RhCuLa2O6 [R-3] by r²SCAN → Cu–O nearest-neighbor distance 2.01 Å, Rh–O nearest-neighbor distance 2.02 Å, La–O nearest-neighbor distance 2.38 Å
Ca3Ga3Si [C2/m] by r²SCAN → Ga–Si nearest-neighbor distance 2.55 Å, first-neighbor distance r(Ga–Ga) 2.65 Å, Ca–Ga nearest-neighbor distance 3.11 Å, Ca–Si nearest-neighbor distance 3.11 Å
Pt6NiSc [P4/mmm] by r²SCAN → Ni–Pt nearest-neighbor distance 2.74 Å, first-neighbor distance r(Pt–Pt) 2.74 Å, Sc–Pt nearest-neighbor distance 2.77 Å
Tb2GeBr2 [P-3m1] by r²SCAN+rVV10 → Tb–Ge nearest-neighbor distance 2.87 Å, Tb–Br nearest-neighbor distance 2.95 Å
Cs6K3GaSb4 [P63/mmc] by r²SCAN+rVV10 → Ga–Sb nearest-neighbor distance 2.65 Å, K–Sb nearest-neighbor distance 3.57 Å, Cs–K nearest-neighbor distance 3.74 Å
Bi5SnLa6 [C2/m] by r²SCAN+rVV10 → La–Sn nearest-neighbor distance 3.29 Å, La–Bi nearest-neighbor distance 3.30 Å
RbVP2O7 [P21/c] by r²SCAN+U → P–O nearest-neighbor distance 1.50 Å, V–O nearest-neighbor distance 1.95 Å, Rb–O nearest-neighbor distance 2.86 Å
AgRhSr6 [P-31c] by r²SCAN → Sr–Rh nearest-neighbor distance 2.95 Å, Sr–Ag nearest-neighbor distance 3.20 Å